First-principles data

DFT-r2SCAN run on Sr2Zn2HgAl (P-6m2) (remark: doubtful: the cell and its end members may not have kept one structure) finished: energy relative to the composition-weighted average of Sr2Zn3Al and Sr2Hg3Al in their P-6m2 forms = -9.951 meV/atom